{"compound": "In2Al2GaN5", "space_group": "C2", "method": "PET-OMat-S (machine-learned potential)", "K0 [GPa]": 154}
{"compound": "PbGeO4", "space_group": "Cmmm", "method": "SevenNet-0 (machine-learned potential)", "K0 [GPa]": 142}
{"compound": "3R-WS2", "method": "PBE+D3(BJ)", "K0 [GPa]": 66, "observed": "WS2 (P63/mmc): bulk modulus = 61 GPa"}
{"compound": "Al2PSb", "space_group": "P4/mmm", "method": "r²SCAN", "K0 [GPa]": 81}
{"compound": "LaAs", "space_group": "P63/mmc", "system": "started as wurtzite", "method": "RPBE", "K0 [GPa]": 47, "observed": "LaAs (Fm-3m): bulk modulus = 92 GPa"}
{"compound": "Sn", "space_group": "P63/mmc", "method": "LDA", "K0 [GPa]": 46, "observed": "Sn (β, I41/amd): bulk modulus = 55.081 GPa (isothermal)"}
{"compound": "MgTiSe3", "space_group": "Cm", "method": "MACE-MPA-0 (machine-learned potential)", "K0 [GPa]": 30}
{"compound": "IrRhCo2", "space_group": "R-3m", "method": "MACE-MPA-0 (machine-learned potential)", "K0 [GPa]": 249}
{"compound": "CSi2", "space_group": "I-4m2", "method": "MACE-MPA-0 (machine-learned potential)", "K0 [GPa]": 143}
{"compound": "Ga4AlAs5", "space_group": "I-4m2", "method": "GFN1-xTB (tight binding)", "K0 [GPa]": 55}
{"compound": "tetragonal ZrO2", "method": "PET-MAD-S 1.6 (machine-learned potential)", "K0 [GPa]": 180, "observed": "ZrO2 (phase not stated): bulk modulus = 212 GPa"}
{"compound": "wurtzite SiGe", "space_group": "P63mc", "method": "LDA", "K0 [GPa]": 86}